clean Mo(110), surface Mo atom (bonded to 10 Mo, and to C of the adsorbate; level with the adsorbate-free surface's top heavy atom; one of 3 alike) beside the adsorbed product of the step NMe2* → NMe* + CH3* (earlier: NMe2 is adsorbed alone), adsorbate coverage of 0.89 per nm²; r2SCAN on r2SCAN+rVV10 geometries (remark: the product may have lower forms); Mo Bader charge (ground state): 0.13 e; final-state Bader charge of Mo, including the core-hole charge: -0.30 e; max–min spread in initial-state Mo 3d5/2 chemical shifts among like atoms: 0.09 eV